Simulation summary

DLPNO-CCSD(T)/CBS//B3LYP-D4 plus ωB97M-V/SMD solvation with no outer waters and a literature proton hydration energy predicts that [AgCl(H2O)2] = [AgCl(OH)]⁻ + H2O + H⁺ in water (remark: the same calculation in ωB97M-V/SMD missed its lab check; the method's mean absolute error on like measurements is 4.4 log units) has a −log Ka at 25 °C of 11.4. ωB97M-V/SMD//B3LYP-D4 with no outer waters and a literature proton hydration energy predicts that the aqueous equilibrium [TaO(C2H4NO2)(OH)2(H2O)] ⇌ [TaO(C2H4NO2)(OH)3]⁻ + H⁺ (ligand, in any protonation state: glycinate) (remark: this method missed its lab check; the method's mean absolute error on like measurements is 4.1 log units) has a −log Ka at 25 °C of 4.1 and a standard Gibbs free energy of reaction at 25 °C of 23.3 kJ/mol. ωB97M-V/C-PCM//B3LYP-D4 with no outer waters and a literature proton hydration energy predicts that the aqueous equilibrium [Ga(C2H6O7P2)(OH)(H2O)3] ⇌ [Ga(C2H5O7P2)(OH)(H2O)2]⁻ + H2O + H⁺ (ligand, in any protonation state: 1-hydroxyethane-1,1-diphosphonate) (remark: the same calculation in ωB97M-V/SMD missed its lab check) has a −log Ka at 25 °C of -0.2. ωB97M-V/SMD//B3LYP-D4 with no outer waters and a literature proton hydration energy gives the acid–base equilibrium [Cd(C2H3N3)(H2O)5]²⁺ ⇌ H⁺ + [Cd(C2H2N3)(H2O)5]⁺ in aqueous medium (ligand, in any protonation state: 1,2,4-triazole) (remark: this method missed its lab check; the method's mean absolute error on like measurements is 4.1 log units) a −log Ka at 25 °C of 5.7 and a standard Gibbs free energy of reaction at 25 °C of 32.5 kJ/mol. r2SCAN-D4/SMD//B3LYP-D4 with no outer waters and a literature proton hydration energy predicts that the reaction C3H8NO2S⁺(aq) ⇌ C3H7NO2S(aq) + H⁺(aq) (ligand, in any protonation state: L-cysteinate) (remark: the same calculation in ωB97M-V/SMD missed its lab check; the method's mean absolute error on like measurements is 3.4 log units) has a −log Ka at 25 °C of 0.8. ωB97M-V/SMD//B3LYP-D4 with 12 explicit outer waters predicts that the acid ionization [RuO(O2)(OH)2(H2O)](aq) ⇌ H⁺(aq) + [RuO(O2)(OH)3]⁻(aq) (ligand, in any protonation state: peroxide) (remark: this method missed its lab check; the method's mean absolute error on like measurements is 1.6 log units; a ligand is largely a radical, so the oxidation state is only formal) has a −log Ka at 25 °C of 8.7 and a standard Gibbs free energy of reaction at 25 °C of 49.7 kJ/mol. DLPNO-CCSD(T)/CBS//B3LYP-D4 plus ωB97M-V/SMD solvation with no outer waters and a literature proton hydration energy predicts that the acid–base equilibrium [Zn(H2O)6]²⁺ ⇌ H⁺ + [Zn(OH)(H2O)5]⁺ in aqueous medium (remark: the same calculation in ωB97M-V/SMD missed its lab check; the method's mean absolute error on like measurements is 4.4 log units) has a −log Ka at 25 °C of 9.3. PBE0-D3(BJ)/SMD//B3LYP-D4 with no outer waters and a literature proton hydration energy predicts that the solution equilibrium C3H7NO2 ⇄ C3H6NO2⁻ + H⁺ (solvent: water) (ligand, in any protonation state: β-alaninate) (remark: the same calculation in ωB97M-V/SMD missed its lab check; the method's mean absolute error on like measurements is 3.8 log units) has a −log Ka at 25 °C of 13.6. r2SCAN-D4/SMD//B3LYP-D4 with 12 explicit outer waters gives [MnCl2(H2O)4] = [MnCl2(OH)(H2O)2]⁻ + H2O + H⁺ in water (remark: the same calculation in ωB97M-V/SMD missed its lab check; the method's mean absolute error on like measurements is 2.6 log units) a −log Ka at 25 °C of 10.3. PBE0-D3(BJ)/SMD//B3LYP-D4 with no outer waters and a literature proton hydration energy gives the aqueous equilibrium [Ni(C2H4NO2)(H2O)4]⁺ ⇌ [Ni(C2H4NO2)(OH)(H2O)3] + H⁺ (ligand, in any protonation state: glycinate) (remark: the same calculation in ωB97M-V/SMD missed its lab check; the method's mean absolute error on like measurements is 4.1 log units) a −log Ka at 25 °C of 15.2. ωB97M-V/C-PCM//B3LYP-D4 with no outer waters and a literature proton hydration energy predicts that the acid ionization of [Ru(C2H3N3)(H2O)5]³⁺ in water to H⁺ and the conjugate base [Ru(C2H3N3)(OH)(H2O)4]²⁺ (ligand, in any protonation state: 1,2,4-triazole) (remark: the same calculation in ωB97M-V/SMD missed its lab check) has a −log Ka at 25 °C of -12.9. ωB97M-V/C-PCM//B3LYP-D4 with no outer waters and a literature proton hydration energy gives the aqueous equilibrium [Zn(HSO4)(H2O)5]⁺ ⇌ [Zn(SO4)(H2O)5] + H⁺ (ligand, in any protonation state: sulfate) (remark: the same calculation in ωB97M-V/SMD missed its lab check) a −log Ka at 25 °C of -4.5.